First-principles data

AgGa2Si5 [C2/m] by GGA-PBEsol -> E_form 0.33 eV per atom
Mg3HgZn4Se8 [P3m1, #156] by GGA-PBEsol (remark: without LO-TO splitting) -> highest-frequency Γ mode without LO–TO splitting 323 1/cm